Calculated properties

Pd₃Au₂Al [Cmmm] was studied in r2SCAN-L, where its N(E) within ~0.4 eV of E_F equals 0.287 states/eV per atom.

Li₂Ta₃N₅ [C2/m] was studied in r2SCAN+D3(BJ), where its N(E) within ~0.4 eV of E_F equals 0.164 states/eV per atom.

Cr at the vanadium position (site 2 of 3) in Ba₅V₅O₁₄ [P3̄m1] (1 out of 5) was studied in BEEF-vdW, where its N(E) within ~0.4 eV of E_F equals 0.396 states/eV per atom, its electron spin polarization in an energy window around E_F equals 66.12 %, its net spin magnetisation per cell equals 6.001 μ_B and its largest on-site spin moment equals 2.567 μ_B.

Ta₃Si₂ [P4/mbm] was studied in DFT-PBEsol, where its N(E) within ~0.4 eV of E_F equals 0.532 states/eV per atom.

In at the Hg position in Cu₂HgSnS₂Te₂ [Fmm2] (1 out of 4) was studied in BEEF-vdW, where its N(E) within ~0.4 eV of E_F equals 0.200 states/eV per atom.

HfAg₈ [I4/mmm] was studied in vdW-DF2, where its N(E) within ~0.4 eV of E_F equals 0.551 states/eV per atom.

Cd at the Ti position in Ba₃Ti₂O₆ [I4/mmm] (1 out of 6) was studied in vdW-DF2 (remark: doubtful: the average over energy may be far from the value at the Fermi level itself, and can even change the other way), where its N(E) within ~0.4 eV of E_F equals 0.273 states/eV per atom.

The neutral Ru vacancy (next to 2 Co, 4 Mo, 4 Rh and 2 Ru) in MoRuRhCo [Pm] (32-atom supercell) was studied in DFT-PBEsol, where its N(E) within ~0.4 eV of E_F equals 0.862 states/eV per atom.

Within DFT-PBEsol, Pb substituting for Co in FeCo2Ga [Fm-3m] (1 in 16) is found to have a N(E) within ~0.4 eV of E_F of 0.648 states/eV per atom, an electron spin polarization in an energy window around E_F of -38.36 %, a net spin magnetisation per cell of 40.3 μ_B and a largest on-site spin moment of 2.811 μ_B.

Within r2SCAN-L, Sb at the Mn position in theta-manganese mononitride (1 out of 16) is found to have a N(E) within ~0.4 eV of E_F of 0.370 states/eV per atom, an electron spin polarization in an energy window around E_F of 3.26 %, a net spin magnetisation per cell of 3.382 μ_B and a largest on-site spin moment of 3.607 μ_B.

Within DFT-r2SCAN, Ir at the Fe position in Sr₃RuFe₂O₉ [P3̄m1] (1 out of 6) is found to have a N(E) within ~0.4 eV of E_F of 0.200 states/eV per atom, an electron spin polarization in an energy window around E_F of 6.39 %, a net spin magnetisation per cell of 32.37 μ_B and a largest on-site spin moment of 3.678 μ_B.

Within DFT-PBEsol, Bi substituting for As (site 2 of 2) in Sc5As4Se [C2/m] (1 in 12) is found to have a N(E) within ~0.4 eV of E_F of 0.242 states/eV per atom.